| Compound | Symmetry | Case | Theory | Remark | Result |
|---|---|---|---|---|---|
| AgAuO | Cmme, orthorhombic | - | PBEsol | - | calculated maximum gap around the Fermi energy 0.380 eV; calculated ε(lowest unoccupied) − ε(highest occupied) 0.380 eV |
| alpha-Ge₃N₄ | - | neutral V_{N} defect (site 2 of 4), 28-atom host supercell | PBE | doubtful: the moment doesn't fit the electron count, so bands are partly filled on this k-mesh | net μ_spin per cell 0.551 Bohr magnetons; highest spin magnetic moment among all atomic sites 0.069 Bohr magnetons |
| KNi2Se2 | I4/mmm | Mn substituting for Ni, 1 in 10 | PBEsol | - | substitution energy -0.4 eV |
| CrO2 | - | (001) film, about 7 Å thick, with S for the outermost O | PBE | - | work function φ 5.6 eV |
| CaGeLi₂O₃S | Cm, monoclinic | Sb_{Ge} defect, 1 of 4 replaced | HSE06@PBE | - | calculated maximum gap around the Fermi energy 1.963 eV; calculated ε(lowest unoccupied) − ε(highest occupied) 1.149 eV; net μ_spin per cell 1 Bohr magnetons; highest spin magnetic moment among all atomic sites 0.174 Bohr magnetons |
| BaCsI₃ | Pnma, orthorhombic | - | HSE06@PBE | doubtful: a label or description may not fit the structure that was computed | calculated VBM–CBM gap 4.6 eV |
| C₄Ge₅Si₄Sn₃ | Cm, monoclinic | - | LAK | doubtful: it includes the strain energy of another functional's geometry | energy of mixing ΔE_mix (reference states: Ge₂SiC and Sn₂SiC, both in space group Pmn21) -25.09 meV per atom |
| ordered Sn₀.₅Ge₀.₂₅Si₀.₂₅ | Cm, monoclinic | - | GFN1-xTB (tight binding) | - | energy of mixing ΔE_mix (reference states: Ge₃Si and Sn₃Si, both in space group R3m) -110.8 meV per atom |
| BiBr₆Sb | C2, monoclinic | - | PBE+D3(BJ) | - | average electron effective mass 0.61 m₀ |
| Cl₂Fe | R3̄m, rhombohedral | isolated sheet, thickness 1 layer | LDA | - | density of states within about 0.2 eV of the Fermi energy 0.834 states/eV per atom; spin polarization P close to the Fermi level -100 %; highest spin magnetic moment among all atomic sites 3.482 Bohr magnetons |
| GeSiTi | Fdd2, orthorhombic | - | RPBE | doubtful: it includes the strain energy of another functional's geometry | ΔHf -0.4 eV atom⁻¹ |
| ferroelectric orthorhombic O₂Zr | - | (100) facet, film thickness 10.6 Å | HSE06 | doubtful: the cells may differ in a second way, such as a distortion that only some of them made, so their differences needn't come from the stated change | ionization potential 8.1 eV |